Computed values

We ran HSE06 ΔSCF on r2SCAN+rVV10 geometries on a surface Ga atom (bonded to 3 N, and to F of the adsorbate; 0.1 Å below the adsorbate-free surface's top heavy atom) beside intact adsorbed MoF6 on bare GaN(10-10) (coverage 1.01 per nm²) (remark: its lab check passed, but had no case like this) and found that its XPS chemical shift of Ga 2p3/2 from the substrate component is 0.53 eV.
When the band of the Hf-N stretch of N bonded to two C and Hf (mixed with the torsion of CH3 bonded to C; the 3rd highest in wavenumber of 3 such; 2 modes per cell) at the reacting site after the step O-H* + Hf(NEtMe)4 → O-Hf(NEtMe)3* + HNEtMe on SiO2(101) (α-cristobalite, 4.9 single silanols/nm²) (1.6 nm² cell) is calculated with r2SCAN+rVV10 (remark: the product may have lower forms; less sure, as it couples to atoms that were held), the relative weight of the specified vibration in the band is 35 %.
We ran r2SCAN+rVV10 on SiMe3Cl adsorbed on amorphous Si3N4 with 4.3 F and 4.3 NH per nm² (coverage 0.86 per nm², intact) (remark: one small patch, and a learned potential made the glass; the surface is metastable, as it has a lower form) and found that its nearest nonbonded approach of adsorbate Cl to surface H is 2.65 Å and its largest adsorption-induced change in Si-Cl bond length is 0.024 Å.
We ran r2SCAN on an O atom (bonded to 1 In, 1 Ga and 2 Zn; 3.90 Å from the defect) at interstitial H (charge -1; as a hydroxyl; nearest metals Zn at 2.6 Å, Ga at 2.7 Å, In at 2.7 Å, In at 2.7 Å and Zn at 3.1 Å) in amorphous In-Ga-Zn oxide (In:Ga:Zn = 2:1:1) (remark: not checked against measurements; a learned potential made the glass; it may ionize in a larger cell; metals trap two of the electrons, and in HSE06 such forms are almost never as stable as charge +1; without the cell's charged background, about 0.2 eV higher per unit of positive charge; with the core hole its sign may differ) and found that its initial-state O 1s core-level shift (CLS) from the mean O binding energy in the defect-free film is -0.24 eV and its O 1s binding energy shift in the initial-state approximation, relative to the same atom without the defect is 0.04 eV.
We ran r2SCAN+rVV10 on rock salt ZnO with S on 2.08% of the anion sites (stress-free, Zn48O47S cell) and found that its V/N_cation is 19.51 Å3.
When cubic SrTiO3 (Pm-3m) with Ce/(Ce+Sr) = 6.25% (1.0×10²¹ cm⁻³) (periodic array of neutral dopants, at the undoped r2SCAN lattice, no spin-orbit coupling) is calculated with LAK on r2SCAN geometries (remark: not checked against measurements; forms that distort the whole host were lower), the EF relative to the CB edge (undoped host, rigid bands, equal number of added electrons) is 0.147 eV and the DOS(EF) of the pristine host under equivalent rigid-band electron doping is 1.3e+22 per eV per cm³.
We ran r2SCAN with HSE06 band edges on boron incorporated on the phosphorus sublattice (B_P) in ordered In0.5Al0.5P (P-4m2) (in the growth that favours it most, with chemical potentials relative to the elements of -0.25 eV for B and -0.76 eV for P) (remark: the defect may not keep this charge in a larger cell; not checked against measurements) and found that its formation energy at the VBM for charge state +1 is 3.53 eV.
We ran r2SCAN+rVV10//rev-vdW-DF2 on the reaction Ir(MeCp)(cod)* → Ir(cod)* + (MeCp)* on Ir(111) precovered with 1.2 (MeCp) per nm² (1.61 nm² cell, cod: 1,5-cyclooctadiene) (remark: the same calculation in rev-vdW-DF2 missed its lab check on clean surfaces' barriers; the path may rise further; any barrier to entering the layer is left out; only an estimate, as no saddle converged) and found that its Ea,app (from the gas-phase reactant) is -0.11 eV.
We ran optB88-vdW//rev-vdW-DF2 on AlH(CH3)2_ad → AlH(CH3)_ad + CH3_ad on Cl-precovered Al3Ti(110) (Al-term., 10.0 Cl_ad/nm²) (1.4 nm² cell) (remark: the same calculation in rev-vdW-DF2 missed its lab check on clean surfaces' barriers; the surface itself rearranges; the layer rearranges into a lower form than its reference; an adsorbed state may be short-lived; the layer has a lower arrangement that the search missed; may include a further rebuilding of the surface; only an estimate, as no saddle converged) and found that its reverse barrier referenced to the products adsorbed separately is 0.07 eV.
When interstitial hydrogen (H_i) in luzonite-type Ga0.75Al0.25As (an ordered alloy) is calculated with DD-RSH-CAM (remark: a lower state may be missing; this method missed its lab check), the transition level (+1/−1) above Ev is 0.91 eV and the transition level (+1/−1) below Ec is 0.98 eV.
We ran PBEsol + Landauer transport on F impurity at the Σ17 (410)/[001] symmetric tilt boundary of fcc Cu (substituting for Cu, 1.26 solute atoms per nm²) (remark: the same calculation in r2SCAN missed its lab check on pure metals' clean boundaries; may not be converged) and found that its solute contribution to the specific grain boundary resistance is 0.112 fΩ m², its specific resistance (resistance × area) is 0.240 fΩ m², its mean electron reflection probability is 21.4 % and its areal Landauer conductance is 0.8940 ×10¹⁵ S/m².
When the chlorine–vacancy pair moving on the oxygen sublattice in rutile germanium dioxide (P42/mnm) (path: the lowest for long-range travel, charge +1) is calculated with r2SCAN (remark: not checked against measurements), the barrier height for migration is 4.48 eV, the activation volume for migration (positive when the barrier increases with pressure) is 15.1 Å3, the rate of change of the diffusion barrier with equibiaxial tensile strain in the (001) plane is -324 meV/%, the (∂Em/∂ε)_min over orientations, uniaxial stress along [100], tension positive is -121 meV/% and the maximum strain derivative of the migration barrier over orientations, uniaxial stress along [100] (tensile strain positive) is -50 meV/%.
When the reaction Si-H + HCl → Si-Cl + H2 of one molecule with one Si-H bond in amorphous Si46N32C26H28 (SiCN:H, [H] = 21 at.%) (mean over 3 typical bonds) is calculated with r2SCAN on r2SCAN+rVV10 geometries (remark: barely checked against measurements; the glass is a bond-switching model; this glass's gap and easiest reactions may be those of defects; probably about 0.2 eV too low, to judge by coupled cluster on molecules; many such bonds gave no path), the TS energy (relative to the isolated molecule and bare glass) is 1.48 eV and the activation energy relative to the molecule's lowest-energy state next to the bond is 0.85 eV.
When oxygen replacing carbon at the intrinsic stacking fault on the (111) plane in carbon (C) (Fd-3m) (charge 0) is calculated with r2SCAN (VASP), the magnetic moment of O at the site nearest the fault plane is 0.17 μB.
We ran TASK on r2SCAN+rVV10 geometries on the Pt(111)/Pca2_1-Hf0.5Zr0.5O2(111)/Pt(111) junction in short circuit (8 cation planes thick, ordered alloy, fcc Pt strained to fit the film, abrupt single-domain model, polarization counted from cubic fluorite) (remark: not checked against measurements; an electrode reconstructed) and found that its Ez in the film (+z along the out-of-plane polarization) is -0.2 MV/cm.
We ran rev-vdW-DF2//r2SCAN+rVV10 on the removal of one surface atom as SiI(g) on silicon (111) surface, initially bare with a (2×2) adatom and rest-atom structure, with 1.3 × 10¹⁴ I atoms/cm² adsorbed (1.53 nm² cell) (remark: not checked against measurements; a rebuilt layer, which a real surface needn't reach; an upper bound; its electronic state is in doubt) and found that its minimum removal energy over the sites sampled, any ligands coming from the surface is 6.03 eV.